DFT results

Crystal  Symmetry  Case  Theory  Result  experiment
cubic Po  Pm-3m  (001) face, 9.9 Å film  r2SCAN  theoretical band gap 0.00 eV  bulk Po (Pm-3m): band gap = 0 eV (metallic, no gap)
C14 Laves phase TaCo2  -  hafnium at the cobalt position (Hf_Co) (site 1 of 2), 1 in 24  PBEsol  substitution energy 0.74 eV  -